[r²SCAN+rVV10] amorphous Zr67Ti21Hf12 oxide (remark: a learned potential made the glass; this method failed its lab check; its conductivities tend to be low): κAF(100 K) = 0.472 W/m-K, κAF(150 K) = 0.684 W/m-K, κAF(200 K) = 0.838 W/m-K, κAF(250 K) = 0.948 W/m-K, κAF(400 K) = 1.12 W/m-K, κAF(500 K) = 1.17 W/m-K
[r²SCAN+rVV10] amorphous Hf54Si24La11Ti11 oxide (remark: a learned potential made the glass; this method failed its lab check; its conductivities tend to be low): κAF(100 K) = 0.340 W/m-K, κAF(150 K) = 0.460 W/m-K, κAF(200 K) = 0.551 W/m-K, κAF(250 K) = 0.618 W/m-K, κAF(400 K) = 0.732 W/m-K, κAF(500 K) = 0.769 W/m-K